Calculated properties

We ran r²SCAN+SOC on CdSn4Se5(100) (space group No. 87) (9.3 Å thick) (remark: doubtful: it includes the strain energy of another functional's geometry) and found that its surface formation energy is 0.25 J/m². When the (110) surface of BaPdCuGa2 (space group P4/nmm) (10.9 Å film) is calculated with r²SCAN+SOC, the surface formation energy is 0.86 J/m². We ran N12 on the (001) surface of AgIn4 (space group I4/m) (9.8 Å film) (remark: doubtful: the cells may differ in a second way, such as a distortion that only some of them made, so their differences needn't come from the stated change) and found that its surface formation energy is 0.42 J/m². We ran SOGGA on Ag3PTe4(100) (space group No. 31) (17.3 Å thick) (remark: doubtful: it includes the strain energy of another functional's geometry) and found that its surface formation energy is 0.23 J/m². When the (11-20) surface of SrAg2Te2 (space group P-3m1) (6.9 Å film) is calculated with DFT-HSE06, the surface formation energy is 0.37 J/m². When Ta5Mo4(100) (space group No. 139) (4.8 Å thick) is calculated with PET-OMat-S (machine-learned potential), the surface formation energy is 3.12 J/m². We ran MACE-MPA-0 (machine-learned potential) on Fe2Co2Al(10-11) (space group No. 166) (9.9 Å thick) and found that its surface formation energy is 2.66 J/m². When Hf2S(11-20) (space group No. 194) (10.0 Å thick) is calculated with DFT-HSE06 (remark: doubtful: it includes the strain energy of another functional's geometry), the surface formation energy is 1.98 J/m². When RhNi3Al4(110) (space group No. 123) (8.2 Å thick) is calculated with DFT-r2SCAN, the surface formation energy is 1.80 J/m². When Ba3Au4Cu2(001) (space group No. 12) (8.7 Å thick) is calculated with DFT-PBEsol, the surface formation energy is 0.54 J/m². When HfAgZn(11-20) (space group No. 187) (9.0 Å thick) is calculated with PET-MAD-S 1.6 (machine-learned potential), the surface formation energy is 1.66 J/m². When Cs2KIrH6(110) (space group No. 225) (6.2 Å thick) is calculated with DFT-r2SCAN, the surface formation energy is 0.33 J/m². When the (010) surface of LaSeO3F (space group P21/m) (11.1 Å film) is calculated with DFT-PBEsol (remark: doubtful: the cells may differ in a second way, such as a distortion that only some of them made, so their differences needn't come from the stated change), the surface formation energy is 0.37 J/m². We ran DFT (LDA) on Si2CGe(110) (space group No. 42) (9.7 Å thick) (remark: doubtful: it includes the strain energy of another functional's geometry) and found that its surface formation energy is 1.24 J/m². When the (100) surface of LaGe (space group Cmcm) (9.1 Å film) is calculated with HISS (remark: doubtful: it includes the strain energy of another functional's geometry), the surface formation energy is 1.32 J/m². When V4AuAsN2(11-20) (space group No. 187) (4.5 Å thick) is calculated with PET-MAD-S 1.6 (machine-learned potential), the surface formation energy is 1.84 J/m².